Computed values

At the r²SCAN+rVV10 level, MnPSe3 (manganese selenophosphate) [R-3, No. 148] shows a net magnetic moment μ of 0.00 Bohr magnetons per atom.
At the r²SCAN+rVV10 level, TaVC [P3m1, No. 156] shows a net magnetic moment μ of 0.00 Bohr magnetons per atom.
According to DFT (r2SCAN), ScZr9Al2 [P4/mmm, No. 123] has a net magnetic moment μ of 0.00 Bohr magnetons per atom.
According to hybrid DFT (HSE06), carlfriesite (CaTe3O8) has a net magnetic moment μ of 0.00 Bohr magnetons per atom.
At the DFT (r2SCAN) level, V4Mo3Al [Im-3m, No. 229] shows a net magnetic moment μ of 0.00 Bohr magnetons per atom.
According to optB86b-vdW, PbSnS2 [Pmc21, No. 26] has a net magnetic moment μ of 0.00 Bohr magnetons per atom.
According to DFT (r2SCAN), Ta7Nb [I4/mmm, No. 139] has a net magnetic moment μ of 0.00 Bohr magnetons per atom.
According to r²SCAN+rVV10, Cu16Cd7NiSn8Te16S16 [Fmm2] (remark: the magnetic order is undecided) has a net magnetic moment μ of 0.00 Bohr magnetons per atom.
At the r²SCAN+rVV10 level, Cs2Ge2S5 [C2/c, No. 15] shows a net magnetic moment μ of 0.00 Bohr magnetons per atom.
At the DFT (r2SCAN) level, FeAl6 [Cmcm] shows a net magnetic moment μ of 0.00 Bohr magnetons per atom.
According to DFT (r2SCAN), Nd3ZnN [Pm-3m, No. 221] (remark: 4f moments left out) has a net magnetic moment μ of 0.00 Bohr magnetons per atom.
According to DFT (r2SCAN), Sr4Al2O6(O2) [P21/c] has a net magnetic moment μ of 0.00 Bohr magnetons per atom.